BeGe(BO₃)₂ in #148 / r²SCAN / formation energy: -2.26 eV per atom
KBiHf₂O₆ in #11 / GGA-PBE / formation energy: -2.60 eV per atom
WMoO₆ in #143 / r²SCAN / formation energy: -2.18 eV per atom
TiFeB₄ in #191 / r²SCAN / formation energy: -0.56 eV per atom